Computed values

When a nearest-neighbor Sc_Ga–N_i pair in wurtzite GaN (net spin 1 μB at charge +2 and 2 μB at charge +1) is calculated with DD-r2SCAN (remark: other motions may carry the capture; the carrier changes its orbital on the way; from an extrapolated curve; such barriers missed their lab check, and real ones can be far lower), the Marcus barrier for electron capture in charge state +2 is 0.54 eV.